tetragonal CoNi3Si8 (cobalt nickel silicide) (space group P4/mmm, no. 123), +1% isotropic strain within the (001) plane | PBE | lattice constant a: 3.872 Å | lattice constant c: 10.65 Å | density: 4.780 g/cm³ | mean distance to the nearest neighbour: 2.336 Å | shortest distance from Co to its first shell of neighbours: 2.333 Å | longest distance from Co to its first shell of neighbours: 2.333 Å
ZnSiO3 (space group Imm2) | SevenNet-l3i5+D3(BJ) (machine-learned potential) | shear modulus (Hill average): 82.24 GPa | Young's modulus (Hill average): 215.5 GPa | Poisson's ratio (Hill average): 0.310 | longitudinal speed of sound in a polycrystal: 7.502 km/s | transverse speed of sound in a polycrystal: 3.934 km/s | elastic Debye temperature: 633.5 K
monoclinic Al4Ga4NP7 (space group Cm, no. 8) | rev-vdW-DF2 (remark: doubtful: it includes the strain energy of another functional's geometry) | formation energy: -0.50 eV/atom
antiperovskite SnCo3C (space group Pm-3m, no. 221), under biaxial strain of +2.4% in the (001) plane, other dimensions fixed | PET-OMat-S (machine-learned potential) | energy relative to the unstrained cell: 17.30 meV/atom | mean in-plane stress, positive in tension: 9.529 GPa